First-principles data

Formula, Space group, Functional, Remark, Energy relative to the composition-weighted average of RhAl and RhGa in their P213 forms [meV atom⁻¹]
Al1 Ga1 Rh2, P2_1, HSE06 hybrid DFT, doubtful: it includes the strain energy of another functional's geometry, 0.031